Calculated properties

AlW$_{2}$V$_{5}$ (No. 139); r2SCAN; D(E$_{F}$) 0.68 per eV per atom
CaMg$_{2}$P$_{2}$O$_{8}$ (No. 147); r2SCAN; energy separation between the two highest valence bands 0.00 eV
In$_{2}$LaCa (No. 123); r2SCAN; number of electrons in occupied 5p states per In atom 2.3; centre of gravity of the occupied In 5p states with respect to the Fermi energy -1.50 eV
AlCaGe$_{2}$ (No. 164); r2SCAN; number of electrons in occupied 3p states per Al atom 1.9; centre of gravity of the occupied Al 3p states with respect to the Fermi energy -5.09 eV; number of electrons in occupied 4s states per Ge atom 1.4; centre of gravity of the occupied Ge 4s states with respect to the Fermi energy -9.09 eV; number of electrons in occupied 4p states per Ge atom 3.3; centre of gravity of the occupied Ge 4p states with respect to the Fermi energy -3.27 eV
GaZn$_{4}$Ca$_{2}$Ge$_{3}$ (No. 115); r2SCAN; Ca-3d N(E$_{F}$) per eV per Ca atom 0.16; Zn-3d N(E$_{F}$) per eV per Zn atom 0.011; Ga-4s N(E$_{F}$) per eV per Ga atom 0.087; Ga-4p N(E$_{F}$) per eV per Ga atom 0.26; Ge-4s N(E$_{F}$) per eV per Ge atom 0.023; Ge-4p N(E$_{F}$) per eV per Ge atom 0.26
Sn$_{4}$ZnIr (No. 12); r2SCAN; plasma energy ħω_p 4.07 eV; root-mean-square Fermi velocity 5.66 ×10⁵ m/s; product of resistivity and mean free path 18.6 ×10⁻¹⁶ Ω m²; smallest intraband plasma frequency 2.63 eV; largest intraband plasma frequency 5.76 eV; ρλ product along the best axis 10.4 ×10⁻¹⁶ Ω m²
Ti2AuO (Cmcm); r2SCAN; d ln M/d ln V 5.88; bulk modulus −V(∂P/∂V) 175 GPa
As6O13 (P21/m); r2SCAN; shortest As–O bond length 1.74 Å